- plasma-free ALD of Ru metal on Ru(0001) with Ru(CO)5 and cyclohexa-1,3-diene, doses: 10 Pa for 2 s then 100 Pa for 10 s, with 5 s purges, chd: 1,3-cyclohexadiene: a mean-field microkinetic model on rev-vdW-DF2 (worse than guessing on published processes) (remark: this model missed its lab check; the model has no sink for the precursor's carbon, so any that stays limits growth; no growth of Ru, with solid C favoured; that may be false, as this functional puts deposition too far uphill; a gap in growth may be false, as a full layer can jam in the model) net growth per cycle (GPC) of Ru at 400 °C 0.00 atoms/nm²